DFT results

Task: estimate the PET-OMat-S (machine-learned potential) result for cubic BaSrHf2O6 (space group Fm-3m, no. 225).
Answer: total energy with respect to the P4/mmm configuration with 33% unlike-atom pairs 3.363 meV/atom